{"compound": "ZrYS3", "space_group": "Pnma", "method": "DFT-r2SCAN", "C11 [GPa]": 145, "C12 [GPa]": 69.6, "C13 [GPa]": 83.9, "C22 [GPa]": 190, "C23 [GPa]": 62.4, "C33 [GPa]": 107}
{"compound": "La5MgCo2", "space_group": "Immm", "method": "DFT-r2SCAN", "remark": "elastically unstable", "C11 [GPa]": 40.9, "C12 [GPa]": 22.4, "C13 [GPa]": 39.8, "C22 [GPa]": 69.4, "C23 [GPa]": 22.8, "C33 [GPa]": 44.6}